{"formula": "indium zinc oxide (amorphous, 1 In per 2 Zn)", "case": "12 non-hydroxyl O atoms (those within 4 Å of the defect) at interstitial H (charge +1; as a hydroxyl; nearest metals Zn at 2.3 Å, Zn at 2.4 Å, Zn at 2.5 Å, In at 2.6 Å and Zn at 2.7 Å)", "xc": "r2SCAN", "remark": "not checked against measurements; a learned potential made the glass; includes a lasting rearrangement of the glass; without the cell's charged background, about 0.2 eV higher per unit of positive charge", "average defect-induced change in the initial-state O 1s binding energy of the same atoms [eV]": -0.05}